Simulation summary

GGA-PBEsol run on Ru₇Co (P4/mmm, #123) finished: lattice parameter along the a axis = 5.277 Å, unit cell dimension c = 3.729 Å, crystallographic density D_x = 12.25 g cm⁻³, mean NN distance = 2.612 Å, shortest Ru nearest-neighbour distance = 2.592 Å, maximum first-shell bond length around ruthenium = 2.685 Å
PET-OMAD-S (machine-learned potential) run on InGaBSb₃ (P3m1, #156) finished: mean atomic volume = 26.5 Å3/atom